Simulation summary

Formula & Space group & Functional & Result \\
\hline
strontium gallium tantalum oxide Sr$_2$GaTaO$_6$ & I4/m & r2SCAN+rVV10 & electron effective mass for density of states calculations 3.15 m_0; smallest principal value of the conduction-band effective mass tensor 1.06 m_0; m*$_e$ along the heaviest axis 1.98 m_0; energy of the next band above the CBM at the same k-point, relative to the CBM 0.00 eV; hole density-of-states effective mass 6.55 m_0; effective hole mass m$_h$* along the direction of smallest mass 1.13 m_0 \\
Ba3SbI3 & Pm-3m & r2SCAN+rVV10 & electron effective mass for density of states calculations 1.09 m_0; smallest principal value of the conduction-band effective mass tensor 0.45 m_0; m*$_e$ along the heaviest axis 0.45 m_0; energy of the next band above the CBM at the same k-point, relative to the CBM 0.00 eV; hole density-of-states effective mass 0.88 m_0; effective hole mass m$_h$* along the direction of smallest mass 0.42 m_0 \\
lanthanum copper selenide LaCuSe$_2$ & P2$_1$/c & r2SCAN & electron effective mass for density of states calculations 0.53 m_0; smallest principal value of the conduction-band effective mass tensor 0.34 m_0; m*$_e$ along the heaviest axis 1.48 m_0; energy of the next band above the CBM at the same k-point, relative to the CBM 0.99 eV; hole density-of-states effective mass 0.67 m_0; effective hole mass m$_h$* along the direction of smallest mass 0.22 m_0 \\
Mg$_2$AsI & P$\bar{3}$m1 & r2SCAN+rVV10 & electron effective mass for density of states calculations 0.964 m_0; smallest principal value of the conduction-band effective mass tensor 0.47 m_0; m*$_e$ along the heaviest axis 0.705 m_0; energy of the next band above the CBM at the same k-point, relative to the CBM 1.78 eV; hole density-of-states effective mass 3.863 m_0; effective hole mass m$_h$* along the direction of smallest mass 1.144 m_0 \\
CsCrH3 & I4/mcm & r2SCAN+rVV10 & electron effective mass for density of states calculations 5.05 m_0; smallest principal value of the conduction-band effective mass tensor 0.48 m_0; m*$_e$ along the heaviest axis 3.38 m_0; energy of the next band above the CBM at the same k-point, relative to the CBM 0.03 eV; hole density-of-states effective mass 15.42 m_0; effective hole mass m$_h$* along the direction of smallest mass 1.06 m_0 \\
arsenopyrite-type RuSbTe & - & r2SCAN & electron effective mass for density of states calculations 3.65 m_0; r2SCAN conduction-band effective mass in the lightest direction 1.92 m_0; r2SCAN electron effective mass along the heaviest direction 2.95 m_0; energy of the next band above the CBM at the same k-point, relative to the CBM 0.72 eV; hole density-of-states effective mass 1.48 m_0; effective hole mass m$_h$* along the direction of smallest mass 0.83 m_0 \\
cubic CsSnBr$_3$ & Pm$\bar{3}$m & r2SCAN+rVV10 & electron effective mass for density of states calculations 0.76 m_0; smallest principal value of the conduction-band effective mass tensor 0.27 m_0; m*$_e$ along the heaviest axis 0.27 m_0; energy of the next band above the CBM at the same k-point, relative to the CBM 0.00 eV; hole density-of-states effective mass 0.05 m_0; effective hole mass m$_h$* along the direction of smallest mass 0.05 m_0 \\
ScTeCl & Pmmn & r2SCAN & electron effective mass for density of states calculations 2.33 m_0; smallest principal value of the conduction-band effective mass tensor 0.92 m_0; m*$_e$ along the heaviest axis 2.90 m_0; energy of the next band above the CBM at the same k-point, relative to the CBM 0.02 eV; hole density-of-states effective mass 0.76 m_0; effective hole mass m$_h$* along the direction of smallest mass 0.18 m_0 \\
Ga3AsS3 & Pmn21 & r2SCAN & electron effective mass for density of states calculations 0.23 m_0; smallest principal value of the conduction-band effective mass tensor 0.18 m_0; m*$_e$ along the heaviest axis 0.33 m_0; energy of the next band above the CBM at the same k-point, relative to the CBM 0.60 eV; hole density-of-states effective mass 0.97 m_0; effective hole mass m$_h$* along the direction of smallest mass 0.13 m_0 \\
tetragonal SnO & - & r2SCAN & electron effective mass for density of states calculations 0.48 m_0; smallest principal value of the conduction-band effective mass tensor 0.22 m_0; m*$_e$ along the heaviest axis 0.43 m_0; energy of the next band above the CBM at the same k-point, relative to the CBM 0.00 eV; hole density-of-states effective mass 2.31 m_0; effective hole mass m$_h$* along the direction of smallest mass 0.75 m_0 \\
NaCuO & Cmme & r2SCAN & electron effective mass for density of states calculations 1.191 m_0; smallest principal value of the conduction-band effective mass tensor 0.459 m_0; m*$_e$ along the heaviest axis 1.231 m_0; energy of the next band above the CBM at the same k-point, relative to the CBM 1.14 eV; hole density-of-states effective mass 1.52 m_0; effective hole mass m$_h$* along the direction of smallest mass 0.441 m_0 \\
rock-salt YN & Fm-3m & r2SCAN & electron effective mass for density of states calculations 0.641 m_0; smallest principal value of the conduction-band effective mass tensor 0.223 m_0; m*$_e$ along the heaviest axis 0.223 m_0; energy of the next band above the CBM at the same k-point, relative to the CBM 5.00 eV; hole density-of-states effective mass 1.282 m_0; effective hole mass m$_h$* along the direction of smallest mass 0.505 m_0 \\
copper cadmium iodide CuCd$_2$I$_5$ & Cmcm & r2SCAN+rVV10 & electron effective mass for density of states calculations 1.20 m_0; smallest principal value of the conduction-band effective mass tensor 0.59 m_0; m*$_e$ along the heaviest axis 1.08 m_0; energy of the next band above the CBM at the same k-point, relative to the CBM 0.37 eV; hole density-of-states effective mass 4.97 m_0; effective hole mass m$_h$* along the direction of smallest mass 0.57 m_0 \\
indium chromium hafnium selenide InCrHf$_2$Se$_6$ & R$\bar{3}$ & r2SCAN & electron effective mass for density of states calculations 1.06 m_0; smallest principal value of the conduction-band effective mass tensor 0.46 m_0; m*$_e$ along the heaviest axis 1.28 m_0; energy of the next band above the CBM at the same k-point, relative to the CBM 1.05 eV; hole density-of-states effective mass 0.98 m_0; effective hole mass m$_h$* along the direction of smallest mass 0.45 m_0 \\
InSiHS & Pmn2$_1$ & r2SCAN+rVV10 & electron effective mass for density of states calculations 0.40 m_0; smallest principal value of the conduction-band effective mass tensor 0.27 m_0; m*$_e$ along the heaviest axis 1.00 m_0; energy of the next band above the CBM at the same k-point, relative to the CBM 0.24 eV; hole density-of-states effective mass 0.97 m_0; effective hole mass m$_h$* along the direction of smallest mass 0.16 m_0 \\
alpha-ZrI2 & P21/m & r2SCAN & electron effective mass for density of states calculations 3.02 m_0; smallest principal value of the conduction-band effective mass tensor 0.41 m_0; energy of the next band above the CBM at the same k-point, relative to the CBM 0.05 eV; hole density-of-states effective mass 1.25 m_0; effective hole mass m$_h$* along the direction of smallest mass 0.73 m_0; highest hole effective mass in any crystal direction 1.00 m_0 \\
KBiS2 & R-3m & r2SCAN+rVV10 & electron effective mass for density of states calculations 0.44 m_0; smallest principal value of the conduction-band effective mass tensor 0.20 m_0; m*$_e$ along the heaviest axis 2.81 m_0; energy of the next band above the CBM at the same k-point, relative to the CBM 1.40 eV; hole density-of-states effective mass 13.50 m_0; effective hole mass m$_h$* along the direction of smallest mass 1.17 m_0 \\
LiTiON & Pmmn & r2SCAN & electron effective mass for density of states calculations 1.33 m_0; smallest principal value of the conduction-band effective mass tensor 0.16 m_0; energy of the next band above the CBM at the same k-point, relative to the CBM 2.52 eV; hole density-of-states effective mass 1.20 m_0; effective hole mass m$_h$* along the direction of smallest mass 0.17 m_0; energy separation between the highest and second-highest valence bands at the VBM k-point 1.03 eV \\
stannite-type Cu$_2$HgGeS$_4$ & - & r2SCAN & electron effective mass for density of states calculations 0.09 m_0; smallest principal value of the conduction-band effective mass tensor 0.09 m_0; m*$_e$ along the heaviest axis 0.11 m_0; energy of the next band above the CBM at the same k-point, relative to the CBM 2.04 eV; hole density-of-states effective mass 1.46 m_0; effective hole mass m$_h$* along the direction of smallest mass 0.84 m_0 \\
SrHBr & P4/nmm & r2SCAN+rVV10 & electron effective mass for density of states calculations 0.53 m_0; smallest principal value of the conduction-band effective mass tensor 0.44 m_0; m*$_e$ along the heaviest axis 0.82 m_0; energy of the next band above the CBM at the same k-point, relative to the CBM 0.78 eV; hole density-of-states effective mass 1.08 m_0; effective hole mass m$_h$* along the direction of smallest mass 0.46 m_0 \\
Ruddlesden-Popper Sr$_2$TiO$_4$ & I4/mmm & r2SCAN+rVV10 & electron effective mass for density of states calculations 1.93 m_0; smallest principal value of the conduction-band effective mass tensor 0.45 m_0; energy of the next band above the CBM at the same k-point, relative to the CBM 0.85 eV; hole density-of-states effective mass 3.57 m_0; effective hole mass m$_h$* along the direction of smallest mass 1.01 m_0; highest hole effective mass in any crystal direction 2.64 m_0 \\
tetragonal BiOI & P4/nmm & r2SCAN+rVV10 & electron effective mass for density of states calculations 0.76 m_0; smallest principal value of the conduction-band effective mass tensor 0.21 m_0; m*$_e$ along the heaviest axis 15.22 m_0; energy of the next band above the CBM at the same k-point, relative to the CBM 0.63 eV; hole density-of-states effective mass 3.72 m_0; effective hole mass m$_h$* along the direction of smallest mass 0.51 m_0 \\
SrMg5SbAs3 & P3m1 & r2SCAN+rVV10 & electron effective mass for density of states calculations 1.63 m_0; smallest principal value of the conduction-band effective mass tensor 0.28 m_0; m*$_e$ along the heaviest axis 1.24 m_0; energy of the next band above the CBM at the same k-point, relative to the CBM 0.58 eV; hole density-of-states effective mass 1.90 m_0; effective hole mass m$_h$* along the direction of smallest mass 0.51 m_0 \\
copper iron sulfide CuFeS$_2$ & P$\bar{4}$m2 & r2SCAN+rVV10 & electron effective mass for density of states calculations 1.73 m_0; smallest principal value of the conduction-band effective mass tensor 1.22 m_0; m*$_e$ along the heaviest axis 1.77 m_0; energy of the next band above the CBM at the same k-point, relative to the CBM 0.32 eV; hole density-of-states effective mass 4.32 m_0; effective hole mass m$_h$* along the direction of smallest mass 1.08 m_0 \\
Bi$_2$InS$_4$Cl & C2/m & r2SCAN & electron effective mass for density of states calculations 0.46 m_0; r2SCAN conduction-band effective mass in the lightest direction 0.21 m_0; m*$_e$ along the heaviest axis 0.47 m_0; energy of the next band above the CBM at the same k-point, relative to the CBM 1.08 eV; hole density-of-states effective mass 3.02 m_0; effective hole mass m$_h$* along the direction of smallest mass 0.49 m_0 \\
In$_4$Te$_4$SeS & P1 & r2SCAN+rVV10 & electron effective mass for density of states calculations 0.17 m_0; smallest principal value of the conduction-band effective mass tensor 0.16 m_0; m*$_e$ along the heaviest axis 0.20 m_0; energy of the next band above the CBM at the same k-point, relative to the CBM 0.20 eV; hole density-of-states effective mass 0.84 m_0; effective hole mass m$_h$* along the direction of smallest mass 0.23 m_0 \\
Be2P2S6 & C2/m & r2SCAN+rVV10 & electron effective mass for density of states calculations 1.23 m_0; smallest principal value of the conduction-band effective mass tensor 0.33 m_0; m*$_e$ along the heaviest axis 3.89 m_0; energy of the next band above the CBM at the same k-point, relative to the CBM 0.65 eV; hole density-of-states effective mass 1.53 m_0; effective hole mass m$_h$* along the direction of smallest mass 0.41 m_0 \\
NaLiZnO2 & P3m1 & r2SCAN & electron effective mass for density of states calculations 0.32 m_0; smallest principal value of the conduction-band effective mass tensor 0.32 m_0; m*$_e$ along the heaviest axis 0.35 m_0; hole density-of-states effective mass 5.38 m_0; effective hole mass m$_h$* along the direction of smallest mass 2.21 m_0; highest hole effective mass in any crystal direction 11.22 m_0 \\
AgFeS2 & I-42d & r2SCAN & electron effective mass for density of states calculations 1.39 m_0; smallest principal value of the conduction-band effective mass tensor 0.98 m_0; m*$_e$ along the heaviest axis 1.87 m_0; energy of the next band above the CBM at the same k-point, relative to the CBM 0.29 eV; hole density-of-states effective mass 1.87 m_0; effective hole mass m$_h$* along the direction of smallest mass 0.96 m_0 \\
2H-MoTe$_2$ & P6$_3$/mmc & r2SCAN+D4 & electron effective mass for density of states calculations 1.97 m_0; smallest vertical gap to the next band up among states near the conduction band edge 0.40 eV; smallest principal value of the conduction-band effective mass tensor 0.58 m_0; m*$_e$ along the heaviest axis 0.59 m_0; energy of the next band above the CBM at the same k-point, relative to the CBM 0.66 eV; hole density-of-states effective mass 1.48 m_0 \\
lithium manganese antimonide LiMnSb & P4/nmm & r2SCAN+rVV10 & electron effective mass for density of states calculations 3.47 m_0; smallest principal value of the conduction-band effective mass tensor 1.27 m_0; m*$_e$ along the heaviest axis 2.17 m_0; energy of the next band above the CBM at the same k-point, relative to the CBM 0.00 eV; hole density-of-states effective mass 2.86 m_0; effective hole mass m$_h$* along the direction of smallest mass 0.73 m_0 \\
Zn$_2$PtTe$_2$I$_4$ & P$\bar{3}$m1 & r2SCAN & electron effective mass for density of states calculations 0.94 m_0; smallest principal value of the conduction-band effective mass tensor 0.39 m_0; m*$_e$ along the heaviest axis 0.56 m_0; energy of the next band above the CBM at the same k-point, relative to the CBM 0.32 eV; valence-band density-of-states effective mass in r2SCAN 4.38 m_0; effective hole mass m$_h$* along the direction of smallest mass 0.76 m_0 \\